Calculated properties

Within HSE06 with spin-orbit coupling, Hf2Pb2BaS7 (Cmc21, No. 36) is found to have a difference between the direct and fundamental band gaps (HSE06+SOC) of 0.02 eV and a HSE06 energy gap without minus with spin-orbit interaction of 0.06 eV. KNa2Sb (Fm-3m) was studied in HSE06 with spin-orbit coupling, where its difference between the direct and fundamental band gaps (HSE06+SOC) equals 0.00 eV and its HSE06 energy gap without minus with spin-orbit interaction equals 0.19 eV. Within HSE06 with spin-orbit coupling, MgCa3TeSe3 (P4/mmm, No. 123) is found to have a difference between the direct and fundamental band gaps (HSE06+SOC) of 0.37 eV and a HSE06 energy gap without minus with spin-orbit interaction of 0.19 eV. SnLi2GeS4 (Cm, No. 8) was studied in HSE06 with spin-orbit coupling, where its difference between the direct and fundamental band gaps (HSE06+SOC) equals 0.04 eV and its HSE06 energy gap without minus with spin-orbit interaction equals 0.04 eV. AuYTe2 (Cm, No. 8) was studied in HSE06 with spin-orbit coupling, where its difference between the direct and fundamental band gaps (HSE06+SOC) equals 0.23 eV and its HSE06 energy gap without minus with spin-orbit interaction equals 0.14 eV. ZrLu2CaTe6 (C2/m, No. 12) was studied in HSE06 with spin-orbit coupling, where its difference between the direct and fundamental band gaps (HSE06+SOC) equals 0.60 eV and its HSE06 energy gap without minus with spin-orbit interaction equals 0.33 eV. CdCu2GeTeSe3 (Cm, No. 8) was studied in HSE06 with spin-orbit coupling, where its difference between the direct and fundamental band gaps (HSE06+SOC) equals 0.00 eV and its HSE06 energy gap without minus with spin-orbit interaction equals 0.12 eV. Within HSE06 with spin-orbit coupling, chalcopyrite BeSiAs2 (I-42d) is found to have a difference between the direct and fundamental band gaps (HSE06+SOC) of 0.00 eV and a HSE06 energy gap without minus with spin-orbit interaction of 0.10 eV. Within HSE06 with spin-orbit coupling, ScBiS3 (R3c, No. 161) is found to have a difference between the direct and fundamental band gaps (HSE06+SOC) of 0.04 eV and a HSE06 energy gap without minus with spin-orbit interaction of 0.82 eV. orthorhombic SnCu4S4 was studied in HSE06 with spin-orbit coupling, where its difference between the direct and fundamental band gaps (HSE06+SOC) equals 0.00 eV and its HSE06 energy gap without minus with spin-orbit interaction equals 0.00 eV. Within HSE06 with spin-orbit coupling, TaAu2AgTe4 (P4/n, No. 85) is found to have a difference between the direct and fundamental band gaps (HSE06+SOC) of 0.00 eV and a HSE06 energy gap without minus with spin-orbit interaction of 0.02 eV. Hg4MgTe5 (I-4m2, No. 119) was studied in HSE06 with spin-orbit coupling, where its difference between the direct and fundamental band gaps (HSE06+SOC) equals 0.00 eV and its HSE06 energy gap without minus with spin-orbit interaction equals 0.29 eV. Within HSE06 with spin-orbit coupling, CdSiP2 (I-42d, No. 122) is found to have a difference between the direct and fundamental band gaps (HSE06+SOC) of 0.00 eV and a HSE06 energy gap without minus with spin-orbit interaction of 0.00 eV. Within HSE06 with spin-orbit coupling, LuHf2Pt3Sn2Bi (C2221) is found to have a difference between the direct and fundamental band gaps (HSE06+SOC) of 0.04 eV and a HSE06 energy gap without minus with spin-orbit interaction of 0.12 eV. Within HSE06 with spin-orbit coupling, Ag2BaSiSe4 (I222, No. 23) is found to have a difference between the direct and fundamental band gaps (HSE06+SOC) of 0.22 eV and a HSE06 energy gap without minus with spin-orbit interaction of 0.00 eV. Within HSE06 with spin-orbit coupling, MgAg2SiTe4 (I-4, No. 82) is found to have a difference between the direct and fundamental band gaps (HSE06+SOC) of 0.00 eV and a HSE06 energy gap without minus with spin-orbit interaction of 0.22 eV. Sr4As2O (I4/mmm, No. 139) was studied in HSE06 with spin-orbit coupling, where its difference between the direct and fundamental band gaps (HSE06+SOC) equals 0.06 eV and its HSE06 energy gap without minus with spin-orbit interaction equals 0.08 eV. CuGaTeSe (Cc) was studied in HSE06 with spin-orbit coupling, where its difference between the direct and fundamental band gaps (HSE06+SOC) equals 0.00 eV and its HSE06 energy gap without minus with spin-orbit interaction equals 0.14 eV. Within HSE06 with spin-orbit coupling, Li7BiS2 (I4/mmm) is found to have a difference between the direct and fundamental band gaps (HSE06+SOC) of 0.78 eV and a HSE06 energy gap without minus with spin-orbit interaction of 0.04 eV. Within HSE06 with spin-orbit coupling, Y2Bi4O8Te (I4/mmm) is found to have a difference between the direct and fundamental band gaps (HSE06+SOC) of 0.79 eV and a HSE06 energy gap without minus with spin-orbit interaction of 0.33 eV. Within HSE06 with spin-orbit coupling, BiNaTe2 (R-3m, No. 166) is found to have a difference between the direct and fundamental band gaps (HSE06+SOC) of 0.12 eV and a HSE06 energy gap without minus with spin-orbit interaction of 0.82 eV. SnO (Pca21, No. 29) was studied in HSE06 with spin-orbit coupling, where its difference between the direct and fundamental band gaps (HSE06+SOC) equals 0.52 eV and its HSE06 energy gap without minus with spin-orbit interaction equals 0.05 eV. BiSbTeSe2 (R3m, No. 160) was studied in HSE06 with spin-orbit coupling, where its difference between the direct and fundamental band gaps (HSE06+SOC) equals 0.00 eV and its HSE06 energy gap without minus with spin-orbit interaction equals 0.65 eV. Mg4CaSe5 (I4/m, No. 87) was studied in HSE06 with spin-orbit coupling, where its difference between the direct and fundamental band gaps (HSE06+SOC) equals 0.45 eV and its HSE06 energy gap without minus with spin-orbit interaction equals 0.12 eV.